DFT results

| Formula | Space group | System | Theory | Remark | Result |
|---|---|---|---|---|---|
| diamond cubic Si | Fd-3m | pair made of a substitutional In atom and a substitutional Se atom (In<sub>Si</sub>–Se<sub>Si</sub>), net spin 0 μB at charge +1 and 1 μB at charge 0 | HSE | from an extrapolated curve; such barriers missed their lab check, and real ones can be far lower | classical e⁻ capture barrier (CCD curve crossing, q<sub>initial</sub> = +1) 0.15 eV |
| a single F adatom on Nb(110) | - | - | transition-state theory on r2SCAN+rVV10 | this method missed its lab check on barriers | Γ<sub>hop</sub> per path in the easiest direction at 25 °C 4.6e+08 s⁻¹; Γ<sub>hop</sub> per path in the easiest direction at 100 °C 2.9e+09 s⁻¹; Γ<sub>hop</sub> per path in the easiest direction at 250 °C 2.3e+10 s⁻¹; Γ<sub>hop</sub> per path in the easiest direction at 400 °C 7.3e+10 s⁻¹ |
| gas-phase dissociative ionization e⁻ + MoCl5(SMe) → MoCl5 + SMe⁺ (rearranged) + 2 e⁻ | - | - | PBE0-D3(BJ)//ωB97X-D3(BJ) | not checked against measurements | thermodynamic threshold (T = 0 K) 8.85 eV |
| the reaction SiCl4* → SiCl3* + Cl* on Ru/Si-terminated CsCl-type RuSi(110) precovered with 3.1 PF3 per nm² | - | 0.97 nm² cell | RPBE//rev-vdW-DF2 | DFT didn't follow the whole path | transition-state energy relative to the gas-phase reactant 2.38 eV |